Computed values

Within r2SCAN, a Gd-on-Si substitution (GdSi) in Si2CN4 (Aea2, No. 41) (remark: this charge state isn't settled) is found to have a Bader charge on Gd for defect charge state q = +3 of 2.13 e and a Bader charge on Gd for defect charge state q = -1 of 2.10 e.